Relaxed structures from a DFT study of these cases:
- Hf in place of one Ta atom 0.6 Å below the N-terminated ε-TaN(10-11) surface
- Hf in place of one Ta atom 0.9 Å below the N-terminated ε-TaN(10-11) surface
- Hf in place of one Ta atom 3.3 Å below the N-terminated ε-TaN(10-11) surface
- Hf in place of one Ta atom 3.7 Å below the N-terminated ε-TaN(10-11) surface

They can include metastable forms, forms that only their symmetry keeps from distorting, and reference structures, such as a clean host or a free molecule. Many lattices were held, and may come from another functional. Learned potentials proposed many of the starting structures, and made any amorphous part.

A slab (1 Hf, 45 N and 44 Ta atoms), relaxed in rev-vdW-DF2 with the first 33 atoms held:
90
Lattice="9.488 0 0 -3.4012 8.8574 0 0 0 25.2" pbc="T T F"
N 0.359 2.33 5.5
N 5.551 5.282 5.5
N 1.255 8.235 5.5
Ta 6.535 0.306 6.053
Ta 2.239 3.258 6.053
Ta -2.057 6.211 6.053
Ta 0.359 0.523 6.462
N 7.238 2.316 6.462
Ta 5.551 3.475 6.462
N 2.942 5.268 6.462
Ta 1.254 6.428 6.462
N -1.355 8.221 6.462
Ta 3.671 0.74 6.87
Ta -0.625 3.692 6.87
Ta 4.566 6.645 6.87
N 3.864 2.828 7.423
N -0.433 5.78 7.423
N 4.759 8.732 7.423
N 5.551 0.68 7.949
N 1.254 3.633 7.949
N 6.446 6.585 7.949
Ta 7.431 1.608 8.502
Ta 3.134 4.561 8.502
Ta -1.162 7.513 8.502
N 2.942 0.666 8.91
Ta 1.254 1.825 8.91
N -1.355 3.619 8.91
Ta 6.446 4.778 8.91
N 3.837 6.571 8.91
Ta 2.15 7.73 8.91
Ta 4.566 2.043 9.318
Ta 0.27 4.995 9.318
Ta 5.462 7.948 9.318
N -0.429 1.179 9.877
N 4.763 4.131 9.879
N 0.466 7.084 9.876
N 6.445 1.981 10.405
N 2.15 4.933 10.403
N -2.147 7.884 10.405
Ta -0.266 8.82 10.95
Ta 8.328 2.917 10.952
Ta 4.033 5.868 10.952
Ta 6.45 0.175 11.358
N 3.837 1.971 11.367
Ta 2.153 3.128 11.357
N -0.46 4.926 11.368
Ta -2.146 6.079 11.362
N 4.735 7.877 11.367
Ta 0.272 0.397 11.774
Ta 5.465 3.348 11.782
Ta 1.169 6.302 11.774
N 0.467 2.49 12.32
N 5.659 5.437 12.327
N 1.362 8.393 12.317
N 2.154 0.328 12.848
N 3.05 6.241 12.846
N 7.347 3.286 12.851
Ta 4.031 1.263 13.418
Ta -0.268 4.22 13.423
Ta 4.936 7.17 13.424
N 9.04 0.314 13.81
Ta 7.356 1.475 13.804
N 4.735 3.27 13.82
Ta 3.052 4.429 13.8
N 0.438 6.223 13.805
Ta -1.246 7.381 13.817
Ta 1.167 1.697 14.219
Ta 6.358 4.654 14.24
Ta 2.06 7.605 14.222
N 5.656 0.838 14.756
N 1.363 3.789 14.753
N 6.544 6.735 14.788
N 3.04 1.595 15.296
N -1.247 4.553 15.316
N 3.938 7.514 15.292
Ta 4.936 2.634 15.9
Ta 0.688 5.59 15.879
Ta 5.867 8.558 15.896
Ta 8.181 2.69 16.215
Ta 3.863 5.663 16.22
Ta -0.412 8.598 16.224
N 0.442 1.685 16.27
N 5.569 4.617 16.257
N 1.35 7.572 16.289
Ta 6.382 0.13 16.553
Ta 2.079 3.08 16.554
Hf -2.241 5.999 16.674
N 6.527 2.034 17.113
N 2.231 4.975 17.126
N -2.056 7.992 17.133

A slab (1 Hf, 45 N and 44 Ta atoms), relaxed in rev-vdW-DF2 with the first 33 atoms held:
90
Lattice="9.488 0 0 -3.4012 8.8574 0 0 0 25.2" pbc="T T F"
N 0.359 2.33 5.5
N 5.551 5.282 5.5
N 1.255 8.235 5.5
Ta 6.535 0.306 6.053
Ta 2.239 3.258 6.053
Ta -2.057 6.211 6.053
Ta 0.359 0.523 6.462
N 7.238 2.316 6.462
Ta 5.551 3.475 6.462
N 2.942 5.268 6.462
Ta 1.254 6.428 6.462
N -1.355 8.221 6.462
Ta 3.671 0.74 6.87
Ta -0.625 3.692 6.87
Ta 4.566 6.645 6.87
N 3.864 2.828 7.423
N -0.433 5.78 7.423
N 4.759 8.732 7.423
N 5.551 0.68 7.949
N 1.254 3.633 7.949
N 6.446 6.585 7.949
Ta 7.431 1.608 8.502
Ta 3.134 4.561 8.502
Ta -1.162 7.513 8.502
N 2.942 0.666 8.91
Ta 1.254 1.825 8.91
N -1.355 3.619 8.91
Ta 6.446 4.778 8.91
N 3.837 6.571 8.91
Ta 2.15 7.73 8.91
Ta 4.566 2.043 9.318
Ta 0.27 4.995 9.318
Ta 5.462 7.948 9.318
N -0.429 1.179 9.877
N 4.763 4.131 9.877
N 0.467 7.084 9.878
N 6.445 1.979 10.405
N 2.149 4.932 10.405
N -2.146 7.885 10.405
Ta 8.328 2.915 10.951
Ta 4.032 5.867 10.951
Ta -0.264 8.821 10.951
Ta 6.447 0.174 11.358
N 3.837 1.972 11.368
Ta 2.152 3.127 11.359
N -0.458 4.925 11.368
Ta -2.142 6.083 11.364
N 4.733 7.878 11.365
Ta 0.273 0.398 11.775
Ta 5.465 3.349 11.776
Ta 1.169 6.302 11.777
N 0.468 2.487 12.322
N 5.659 5.439 12.321
N 1.363 8.391 12.321
N 2.156 0.331 12.849
N 7.347 3.285 12.848
N 3.049 6.24 12.849
Ta 4.032 1.266 13.423
Ta -0.264 4.219 13.419
Ta 4.93 7.172 13.417
N 9.035 0.312 13.809
Ta 7.356 1.473 13.807
N 4.739 3.271 13.814
Ta 3.055 4.43 13.807
N 0.438 6.22 13.816
Ta -1.247 7.376 13.801
Ta 1.168 1.692 14.229
Ta 6.355 4.647 14.226
Ta 2.057 7.6 14.234
N 5.657 0.838 14.759
N 1.355 3.792 14.756
N 6.547 6.737 14.761
N 3.049 1.632 15.293
N -1.255 4.54 15.299
N 3.945 7.506 15.291
Ta 4.955 2.654 15.896
Ta 0.645 5.605 15.898
Ta 5.845 8.541 15.906
Ta 8.184 2.691 16.223
Ta 3.854 5.655 16.223
N 0.451 1.67 16.294
N 5.608 4.642 16.28
N 1.383 7.571 16.313
Hf -0.426 8.633 16.336
Ta 2.081 3.089 16.547
Ta 6.382 0.13 16.552
Ta -2.236 6.032 16.566
N 6.526 2.032 17.119
N 2.21 4.98 17.125
N -2.173 7.882 17.189

A slab (1 Hf, 45 N and 44 Ta atoms), relaxed in rev-vdW-DF2 with the first 33 atoms held:
90
Lattice="9.488 0 0 -3.4012 8.8574 0 0 0 25.2" pbc="T T F"
N 0.359 2.33 5.5
N 5.551 5.282 5.5
N 1.255 8.235 5.5
Ta 6.535 0.306 6.053
Ta 2.239 3.258 6.053
Ta -2.057 6.211 6.053
Ta 0.359 0.523 6.462
N 7.238 2.316 6.462
Ta 5.551 3.475 6.462
N 2.942 5.268 6.462
Ta 1.254 6.428 6.462
N -1.355 8.221 6.462
Ta 3.671 0.74 6.87
Ta -0.625 3.692 6.87
Ta 4.566 6.645 6.87
N 3.864 2.828 7.423
N -0.433 5.78 7.423
N 4.759 8.732 7.423
N 5.551 0.68 7.949
N 1.254 3.633 7.949
N 6.446 6.585 7.949
Ta 7.431 1.608 8.502
Ta 3.134 4.561 8.502
Ta -1.162 7.513 8.502
N 2.942 0.666 8.91
Ta 1.254 1.825 8.91
N -1.355 3.619 8.91
Ta 6.446 4.778 8.91
N 3.837 6.571 8.91
Ta 2.15 7.73 8.91
Ta 4.566 2.043 9.318
Ta 0.27 4.995 9.318
Ta 5.462 7.948 9.318
N -0.432 1.18 9.874
N 4.765 4.132 9.88
N 0.469 7.083 9.878
N 6.445 1.978 10.407
N 2.151 4.932 10.41
N -2.147 7.888 10.402
Ta 8.324 2.921 10.948
Ta -0.265 8.82 10.946
Ta 4.031 5.863 10.956
Ta 6.441 0.172 11.362
N 3.846 1.972 11.366
Ta 2.158 3.125 11.36
N -0.458 4.934 11.366
Ta -2.14 6.087 11.37
N 4.728 7.874 11.363
Ta 0.267 0.396 11.763
Ta 5.469 3.347 11.783
Ta 1.171 6.3 11.783
N 0.46 2.501 12.298
N 5.662 5.433 12.327
N 1.356 8.392 12.323
N 2.141 0.347 12.809
N 7.352 3.283 12.848
N 3.051 6.221 12.865
Ta 4.013 1.267 13.424
Ta -0.264 4.234 13.419
Ta 4.931 7.163 13.411
N 9.027 0.31 13.794
Ta 7.34 1.474 13.817
N 4.764 3.242 13.836
Ta 3.063 4.389 13.836
N 0.435 6.243 13.822
Ta -1.245 7.411 13.802
Ta 1.154 1.709 14.181
Ta 6.37 4.643 14.232
Ta 2.055 7.616 14.234
N 5.623 0.854 14.812
N 1.324 3.808 14.754
N 6.565 6.741 14.76
N -1.237 4.551 15.309
N 3.949 7.498 15.262
Ta 5.019 2.603 15.935
Ta 0.669 5.622 15.891
Ta 5.888 8.536 15.873
N 0.515 1.643 16.223
Ta 8.239 2.68 16.203
Ta 3.888 5.669 16.217
N 5.634 4.613 16.298
N 1.39 7.608 16.347
Hf -0.383 8.758 16.381
Ta 6.476 0.082 16.564
Ta 2.126 3.022 16.56
Ta -2.202 6.063 16.575
N 6.638 1.983 17.139
N 2.264 4.95 17.105
N 3.575 1.821 17.177
N -2.103 7.912 17.18

A slab (1 Hf, 45 N and 44 Ta atoms), relaxed in rev-vdW-DF2 with the first 33 atoms held:
90
Lattice="9.488 0 0 -3.4012 8.8574 0 0 0 25.2" pbc="T T F"
N 0.359 2.33 5.5
N 5.551 5.282 5.5
N 1.255 8.235 5.5
Ta 6.535 0.306 6.053
Ta 2.239 3.258 6.053
Ta -2.057 6.211 6.053
Ta 0.359 0.523 6.462
N 7.238 2.316 6.462
Ta 5.551 3.475 6.462
N 2.942 5.268 6.462
Ta 1.254 6.428 6.462
N -1.355 8.221 6.462
Ta 3.671 0.74 6.87
Ta -0.625 3.692 6.87
Ta 4.566 6.645 6.87
N 3.864 2.828 7.423
N -0.433 5.78 7.423
N 4.759 8.732 7.423
N 5.551 0.68 7.949
N 1.254 3.633 7.949
N 6.446 6.585 7.949
Ta 7.431 1.608 8.502
Ta 3.134 4.561 8.502
Ta -1.162 7.513 8.502
N 2.942 0.666 8.91
Ta 1.254 1.825 8.91
N -1.355 3.619 8.91
Ta 6.446 4.778 8.91
N 3.837 6.571 8.91
Ta 2.15 7.73 8.91
Ta 4.566 2.043 9.318
Ta 0.27 4.995 9.318
Ta 5.462 7.948 9.318
N -0.43 1.18 9.876
N 4.763 4.131 9.877
N 0.468 7.083 9.875
N 6.445 1.977 10.406
N 2.15 4.929 10.404
N -2.149 7.885 10.402
Ta 8.327 2.916 10.953
Ta 4.032 5.867 10.953
Ta -0.266 8.824 10.951
Ta -2.152 6.071 11.343
Ta 6.445 0.172 11.363
N 3.842 1.976 11.365
Ta 2.152 3.126 11.362
N -0.459 4.923 11.366
N 4.73 7.877 11.366
Ta 0.273 0.4 11.775
Ta 5.464 3.348 11.779
Ta 1.171 6.297 11.779
N 0.463 2.492 12.323
N 5.657 5.437 12.323
N 1.356 8.39 12.328
N 2.154 0.375 12.83
N 3.056 6.24 12.849
N 7.345 3.282 12.851
Ta 4.031 1.269 13.421
Ta -0.261 4.22 13.421
Ta 4.93 7.169 13.425
N 9.043 0.311 13.82
Ta 7.359 1.474 13.809
N 4.735 3.267 13.819
Ta 3.056 4.43 13.811
N 0.478 6.197 13.819
Hf -1.24 7.386 13.813
Ta 1.166 1.699 14.229
Ta 6.351 4.646 14.234
Ta 2.062 7.6 14.232
N 5.663 0.84 14.762
N 1.365 3.787 14.767
N 6.515 6.723 14.793
N 3.042 1.597 15.313
N -1.258 4.563 15.299
N 3.932 7.508 15.306
Ta 4.951 2.639 15.902
Ta 0.663 5.595 15.899
Ta 5.851 8.548 15.906
Ta 8.184 2.715 16.232
Ta 3.884 5.658 16.235
N 0.435 1.682 16.294
N 5.619 4.618 16.298
N 1.338 7.586 16.302
Ta -0.4 8.623 16.28
Ta 6.377 0.137 16.561
Ta 2.082 3.082 16.564
Ta -2.232 6.035 16.573
N 6.533 2.036 17.123
N 2.235 4.984 17.125
N -2.068 7.934 17.138

A slab (1 Hf, 45 N and 44 Ta atoms), relaxed in rev-vdW-DF2 with the first 33 atoms held:
90
Lattice="9.488 0 0 -3.4012 8.8574 0 0 0 25.2" pbc="T T F"
N 0.359 2.33 5.5
N 5.551 5.282 5.5
N 1.255 8.235 5.5
Ta 6.535 0.306 6.053
Ta 2.239 3.258 6.053
Ta -2.057 6.211 6.053
Ta 0.359 0.523 6.462
N 7.238 2.316 6.462
Ta 5.551 3.475 6.462
N 2.942 5.268 6.462
Ta 1.254 6.428 6.462
N -1.355 8.221 6.462
Ta 3.671 0.74 6.87
Ta -0.625 3.692 6.87
Ta 4.566 6.645 6.87
N 3.864 2.828 7.423
N -0.433 5.78 7.423
N 4.759 8.732 7.423
N 5.551 0.68 7.949
N 1.254 3.633 7.949
N 6.446 6.585 7.949
Ta 7.431 1.608 8.502
Ta 3.134 4.561 8.502
Ta -1.162 7.513 8.502
N 2.942 0.666 8.91
Ta 1.254 1.825 8.91
N -1.355 3.619 8.91
Ta 6.446 4.778 8.91
N 3.837 6.571 8.91
Ta 2.15 7.73 8.91
Ta 4.566 2.043 9.318
Ta 0.27 4.995 9.318
Ta 5.462 7.948 9.318
N -0.429 1.179 9.877
N 4.764 4.133 9.875
N 0.467 7.08 9.876
N 6.447 1.98 10.405
N 2.15 4.929 10.404
N -2.15 7.883 10.404
Ta 8.329 2.915 10.953
Ta 4.033 5.865 10.953
Ta -0.266 8.817 10.953
N 3.841 1.973 11.341
Ta 6.446 0.175 11.363
Ta 2.153 3.126 11.362
N -0.458 4.923 11.368
Ta -2.142 6.08 11.36
N 4.73 7.876 11.367
Ta 0.268 0.394 11.78
Ta 5.467 3.351 11.778
Ta 1.173 6.297 11.777
N 0.466 2.487 12.326
N 5.662 5.445 12.323
N 1.363 8.365 12.315
N 2.128 0.328 12.838
N 7.349 3.289 12.851
N 3.054 6.235 12.853
Hf 4.034 1.266 13.429
Ta -0.261 4.219 13.422
Ta 4.928 7.173 13.422
N 9.031 0.315 13.822
Ta 7.357 1.479 13.814
N 4.759 3.29 13.833
Ta 3.062 4.429 13.816
N 0.444 6.216 13.818
Ta -1.238 7.384 13.811
Ta 1.159 1.696 14.237
Ta 6.359 4.657 14.231
Ta 2.065 7.594 14.235
N 5.678 0.83 14.792
N 1.362 3.79 14.768
N 6.555 6.749 14.763
N -1.253 4.553 15.306
N 3.941 7.499 15.311
N 3.03 1.614 15.358
Ta 4.961 2.653 15.91
Ta 0.652 5.599 15.902
Ta 5.844 8.551 15.902
Ta 8.175 2.708 16.24
Ta 3.88 5.652 16.24
Ta -0.415 8.602 16.234
N 0.423 1.684 16.299
N 5.634 4.64 16.295
N 1.337 7.585 16.294
Ta 6.383 0.131 16.571
Ta 2.064 3.09 16.57
Ta -2.214 6.045 16.56
N 6.526 2.033 17.137
N 2.222 4.995 17.128
N -2.071 7.939 17.13
